With GFN1-xTB (tight binding), we obtain for TiSi3C4 (P3m1) (at p = 7.5 GPa) a volume of 11 Å3/atom.
With PBEsol, we obtain for iron niobium fluoride (FeNbF6) (Fm-3m) (ε_biax = +0.5% in the (001) plane) a D(E) averaged from about 0.2 eV below to about 0.2 eV above EF of 0.611 states/eV per atom, a degree of spin polarisation around EF of -100 %, a maximum atom-resolved spin moment of 3.448 μB, an E(ε) − E(0) of 0.536 meV per atom and an average in-plane normal stress (+ tensile, − compressive) of 0.972 GPa.
Calculations on AlGaB2N4 (Pm) with r²SCAN yield an isotropic aggregate VP of 10.79 km/s, a shear sound speed (polycrystalline) of 6.424 km/s and a Debye temperature from elastic constants of 1049 K.
Calculations on Cs2Al2P2S (C2/m) (-1% biaxial strain in the (001) plane) with PBEsol yield a lowest q = 0 optical phonon frequency ν_opt (minus sign if imaginary) of 50.29 1/cm.
With PBEsol, we obtain for strontium carbonate (SrCO3) (Imm2) a Debye temperature from elastic constants of 300.0 K.
Calculations on scandium gallium aluminum nitride (Sc2GaAlN4) (P4/mmm) with BEEF-vdW yield an elastic tensor component C33 of 326.5 GPa, an elastic tensor component C44 of 169.7 GPa, a Poisson's ratio (Hill) of 0.200, an isotropic aggregate VP of 9.043 km/s, a shear sound speed (polycrystalline) of 5.535 km/s and a Debye temperature from elastic constants of 829.9 K.
Calculations on ZnCd3S3Te (Pm) with HISS yield a computed energy gap of 2.1 eV.
With MACE-MPA-0 (machine-learned potential), we obtain for sodium gold bromide (Na3Au2Br) (P4/mmm) a lowest q = 0 optical phonon frequency ν_opt (minus sign if imaginary) of 32.09 1/cm.
With HSE06+BSE, we obtain for magnesium beryllium selenide (MgBe3Se4) (P-43m) an index of refraction at 589 nm (excitons included) of 2.554.
With PBEsol, we obtain for Ag4Cd2InGa intermetallic (Cmmm) a D(E) averaged from about 0.2 eV below to about 0.2 eV above EF of 0.259 states/eV per atom.
Calculations on Al2Ag2Se3Te (C2) with PBEsol yield a shear sound speed (polycrystalline) of 1.857 km/s and a Debye temperature from elastic constants of 211.6 K.
With SevenNet-0 (machine-learned potential), we obtain for Ag2CuC3N3SeS2 (Cm) a volume of 22 Å3/atom.